First-principles data

| crystal | symmetry | functional | result |
|---|---|---|---|
| Co₃Cs₂F₈ | C2/m, monoclinic | r²SCAN+U | average Bader volume of Cs 36.5 Å³; average Bader volume of Co 9.7 Å³; average Bader volume of F 15.3 Å³ |
| Ti2Sn | I4/mmm | DFT-r2SCAN | wavelength of the dip in reflectivity 390 nm; reflectivity at the dip wavelength 45 % |
| TaPaTl₂O₆ | Fm-3m, cubic | r²SCAN shifted to the HSE06 gap | refractive index n (λ → ∞) 2.35; ion-clamped dielectric constant 5.50; 589 nm refractive index 2.43; Abbe coefficient 21; absorption threshold for vertical transitions at α = 1 μm⁻¹ 3.56 eV; calculated blueshift of the absorption onset from the bandgap 0.41 eV |
| ZrMg₁₄Ca | P4/mmm, tetragonal | DFT-r2SCAN | modulus of rigidity 20.0 GPa; Young's modulus 51.4 GPa; ν 0.28; crystal density 2.10 g cm⁻³; bulk modulus (K) 39.4 GPa; elastic anisotropy index Aᵁ 6.1 |
| C₁₂H₁₂CoN₈O₂ | P2₁/c, monoclinic | r²SCAN+rVV10 | N 2p electron count per atom (filled states) 3.3; DOS-weighted average of E − E_VBM over occupied N 2p states -5.34 eV; H 1s electron count per atom (filled states) 0.6; DOS-weighted average of E − E_VBM over occupied H 1s states -6.70 eV |
| Ga₂Co₂V₃ | R-3m, rhombohedral | DFT-r2SCAN | DOS(EF) 0.60 per eV per atom |
| ordered Rb₀.₅Na₀.₅MgAs | P4mm, tetragonal | r²SCAN+rVV10 | minimum magnesium–arsenic bond distance d_min 2.67 Å; minimum sodium–arsenic bond distance d_min 3.30 Å; minimum rubidium–arsenic bond distance d_min 3.42 Å |
| Nb₂LaO₆Cl | Pnma, orthorhombic | DFT-r2SCAN | rate of change of the band gap with pressure 14.8 meV/GPa; calculated ∂Eg/∂(ln V) -1.65 eV; calculated dE_g^dir/d ln V -1.65 eV; bulk modulus (K) 111 GPa |
| Tl2RuCl4F2 | C2/m | DFT-HSE06 | calculated band-gap energy 1.89 eV |
| PtGeSb | P2₁/c, monoclinic | DFT-r2SCAN | DOS at EF with SOC 0.018 per eV per atom |
| ordered Zr₀.₈Ti₀.₂Fe | P4/mmm, tetragonal | DFT-r2SCAN | ρλ along the worst axis 13.1 ×10⁻¹⁶ Ω m²; degree of transport spin polarisation 26 % |
| VYN₂ | P6₃/mmc, hexagonal | DFT-r2SCAN | mn* parallel to the (001) plane 1.4 m_0; effective electron mass in the c direction 5.0 m_0 |